1. FeTa3S6 [P6_322, no. 182]: rev-vdW-DF2 maximum local magnetic moment 0.55 μB, saturation magnetization 0.00 T, magnitude of the spin polarization at the Fermi level 0.00 %, energy advantage of parallel spin alignment over the best alternative arrangement -12 meV per magnetic atom
2. Hf2CoAl3 [P63/mmc]: DFT (r2SCAN) maximum local magnetic moment 1.20 μB, saturation magnetization 0.21 T, magnitude of the spin polarization at the Fermi level 68 %, energy advantage of parallel spin alignment over the best alternative arrangement 43 meV per magnetic atom
3. Al9CrO12(BO3)2 [P1, no. 1]: r2SCAN+U (remark: the magnetic order is undecided) maximum local magnetic moment 2.40 μB, saturation magnetization 0.11 T, energy advantage of parallel spin alignment over the best alternative arrangement 0.0 meV per magnetic atom
4. Y4ZnGa3 [Imm2, no. 44]: DFT (r2SCAN) maximum local magnetic moment 0.12 μB, saturation magnetization 0.06 T, magnitude of the spin polarization at the Fermi level 34 %, energy advantage of parallel spin alignment over the best alternative arrangement 14 meV per magnetic atom
5. La5Sn2Bi2 [Cmce, no. 64]: DFT (r2SCAN) maximum local magnetic moment 0.16 μB, saturation magnetization 0.03 T, magnitude of the spin polarization at the Fermi level 43 %
6. SrV2(AsO4)2F2 [P1, no. 1]: r2SCAN+U maximum local magnetic moment 1.53 μB, saturation magnetization 0.00 T, energy advantage of parallel spin alignment over the best alternative arrangement -1 meV per magnetic atom
7. Fe5Ir3 [Cmmm, no. 65]: r2SCAN+rVV10 maximum local magnetic moment 3.28 μB, saturation magnetization 2.06 T, magnitude of the spin polarization at the Fermi level 39 %, energy advantage of parallel spin alignment over the best alternative arrangement 111 meV per magnetic atom
8. spinel CuCrTiS4 [Imma, no. 74]: DFT (r2SCAN) maximum local magnetic moment 2.72 μB, saturation magnetization 0.00 T, magnitude of the spin polarization at the Fermi level 0.00 %, energy advantage of parallel spin alignment over the best alternative arrangement -13 meV per magnetic atom
9. Sr3CaIr2O9 [P-3m1, no. 164]: DFT (r2SCAN) (remark: the magnetic order is undecided) maximum local magnetic moment 0.82 μB, saturation magnetization 0.00 T, magnitude of the spin polarization at the Fermi level 0.00 %, energy advantage of parallel spin alignment over the best alternative arrangement -6 meV per magnetic atom
10. ZnMnFe4O8 [F-43m, no. 216]: r2SCAN+U maximum local magnetic moment 4.00 μB, saturation magnetization 1.14 T, energy advantage of parallel spin alignment over the best alternative arrangement -113 meV per magnetic atom; vs measured: Mn0.5Zn0.5Fe2O4 (alloy, Fd-3m): saturation magnetisation 0.25 T (ceramic)
11. Ir2TiAl [I4/mmm, no. 139]: DFT (r2SCAN) (remark: the magnetic order is undecided) maximum local magnetic moment 0.31 μB, saturation magnetization 0.16 T, magnitude of the spin polarization at the Fermi level 0.00 %, energy advantage of parallel spin alignment over the best alternative arrangement 4 meV per magnetic atom
12. CeCr(BO3)2 [R-3]: r2SCAN+U maximum local magnetic moment 2.47 μB, saturation magnetization 0.43 T, energy advantage of parallel spin alignment over the best alternative arrangement 2 meV per magnetic atom